crystal	case	method	remark	min. In-C bond distance [Å]	distance from In to its farthest bonded C neighbor [Å]	min. In-Cu bond length (to surface) [Å]	longest In–Cu(surf) bond length [Å]	z coordinate relative to the highest non-hydrogen atom of the slab without adsorbate [Å]
pristine Cu(111)	In atom (in C6H15InN; bonded to 2 C, and to 3 Cu of the surface) of reacted (3-dimethylaminopropyl)dimethylindium (split into C6H15InN (on Cu) and CH3 (on Cu)), coverage 1.14 per nm²	r²SCAN+rVV10	other products may be lower	2.19	2.23	2.55	2.90	2.2